First-principles data

Crystal, Space group, Case, experimental value, Functional, Remark, Surface energy [J/m2]
super-tetragonal bismuth ferrite, -, (111) surface plane, -, r²SCAN+U, -, 1.0
In2AlF9, P321, (10-10) surface plane, -, r²SCAN, -, 0.9
gadolinium aluminate perovskite, -, (010) surface plane, -, r²SCAN, -, 1.7
RbAgCdTe2, Pnma, (011) surface plane, -, r²SCAN+rVV10, -, 0.4
Ti3Se4, P63/m, (11-20) surface, -, r²SCAN+D4, -, 0.7
NaNb3O5F6, P6_322, (0001) surface plane, -, r²SCAN, -, 0.3
RuRhIrZnGa2Ge2, Pnn2, (001) surface plane, -, r²SCAN, -, 1.8
Li7MgCu4Ge3Si, P-43m, (111) surface, -, r²SCAN+rVV10, -, 1.0
Ga (gallium), Pnnm, (110) surface plane, Ga (Cmce): mean surface energy = 0.767 J/m² (283 to 293 K), GGA-PBEsol, -, 0.5
Zr3Co3CuSnBi2, Imm2, "(116) surface, no spin", -, r²SCAN+rVV10, may be polar, 1.8
CsBaLaTe7, Cmcm, (010) surface plane, -, r²SCAN+rVV10, -, 0.2
Ta3W4GeSi13, C2, (001) surface plane, -, r²SCAN+rVV10, -, 2.4
BiCu2BS4, P3_121, (10-11) surface plane, -, r²SCAN, -, 0.3
RhGa6, C2/c, (11-1) surface plane, -, r²SCAN, -, 0.7
MoCrC2, P-6m2, "(11-20) surface plane, nonmagnetic calculation", -, r²SCAN, -, 3.4
HgNiMn2O6, C2/m, (101) surface plane, -, r²SCAN+U, -, 0.8
Ga2Al5P5S3, Pmc2_1, (010) surface plane, -, r²SCAN, -, 0.7
ordered Zr0.75Ti0.25O2, P2_1/c, (21-3) surface plane, -, r²SCAN+rVV10, -, 1.5
Ir2GeTe, Pmc2_1, (010) surface plane, -, r²SCAN+rVV10, -, 0.4
SrAcGaTiO6, P4/nmm, (100) surface plane, -, r²SCAN, -, 1.4
BaLa2S4, I-42d, (110) surface plane, -, r²SCAN, -, 0.7
Li2B4O7, I41cd, (101) surface, -, r²SCAN, -, 0.9
LiBa4Ir3N6, Im-3m, (211) surface plane, -, r²SCAN, -, 0.7
Pb3Th5O4, P4/mmm, (103) surface plane, -, r²SCAN, -, 0.9